Calculated properties

formula & symmetry & functional & result \\
\hline
Ba₅Mo₂O₁₀ & #9 & hybrid DFT (HSE06) & size of the largest magnetic moment inside any molybdenum atomic sphere 0.43 Bohr magnetons \\
Y₂MgAg₄Al₃ & #115 & DFT (r2SCAN) & maximum ρλ over the transport axes 15.7 ×10⁻¹⁶ Ω m² \\